First-principles data

compound & space group & case & method & remark & result \\
\hline
Sr3Ca2Al5Sn & P-6m2 & - & PET-OMat-S (machine-learned potential) & - & stiffness matrix element C44 13.55 GPa; Hill-averaged Poisson ratio 0.272 \\
tetragonal Sr$_{2}$IrPt$_{3}$Ga$_{4}$ & P-4m2 & neutral V$_{Ga}$ (site 3 of 3), 30-atom cell, from the pure elements & r²SCAN+D3(BJ)+SOC & doubtful: it includes the strain energy of another functional's geometry & formation energy E$_{f}$ 2.66 eV \\
pyrite-type CdO$_{2}$ & - & - & DFT (PBEsol) & - & isotropic shear modulus μ (Hill approximation) 38.55 GPa; VRH Young's modulus 104.7 GPa; stiffness matrix element C11 185.8 GPa; stiffness matrix element C12 91.61 GPa; stiffness matrix element C44 33.70 GPa; Hill-averaged Poisson ratio 0.358 \\
YWN3 & Pmc21 & - & DFT (PBEsol) & - & atomic volume 12.7 Å3/atom \\
monoclinic CoNi$_{4}$Cu$_{5}$ & C2/m & - & HSE06 hybrid DFT & - & computed band gap E$_{g}$ 0.00 eV \\
monoclinic Pt$_{5}$In & C2/m & (100)-oriented surface, 9.2 Å film & DFT (PBEsol) & - & density of states within about 0.2 eV of the Fermi energy 1.128 states/eV per atom \\
CsCl-type TiRu & - & (110)-oriented surface, 12.9 Å film & PET-OMAD-S (machine-learned potential) & - & surface energy σ 2.61 J/m² \\
hexagonal ordered Mg$_{0.5}$Zn$_{0.5}$O & P6$_{3}$mc & neutral V$_{O}$ (next to 1 Mg and 3 Zn), 32-atom cell, from the pure elements & MS1 & doubtful: it includes the strain energy of another functional's geometry & formation energy E$_{f}$ 4.38 eV \\